{"formula": "Al₃Ga₂BN₆", "sg": "R3, No. 146", "case": "neutral aluminum-on-boron antisite (Al_B), 48-atom simulation cell, with respect to the elemental phases", "xc": "optB88-vdW", "remark": "doubtful: it includes the strain energy of another functional's geometry", "formation energy [eV]": -1.40}
{"formula": "Ag₂Na₄PSb", "sg": "Amm2, No. 38", "case": "neutral phosphorus vacancy defect (Vac_P), 32-atom simulation cell, with respect to the elemental phases", "xc": "DFT-LDA", "remark": "doubtful: it includes the strain energy of another functional's geometry", "formation energy [eV]": 2.12}
{"formula": "ZnNi₄U", "sg": "F-43m, No. 216", "case": "neutral zinc vacancy defect (Vac_Zn), 24-atom simulation cell, with respect to the elemental phases", "xc": "rMS-RPBEl", "remark": "doubtful: it includes the strain energy of another functional's geometry", "formation energy [eV]": 1.49}
{"formula": "Ti₃NTe", "sg": "Cmcm, No. 63", "case": "neutral tellurium-on-titanium antisite (Te_Ti) (site 1 of 2), 30-atom simulation cell, with respect to the elemental phases", "xc": "r2SCAN+SOC", "remark": "doubtful: it includes the strain energy of another functional's geometry", "formation energy [eV]": 5.15}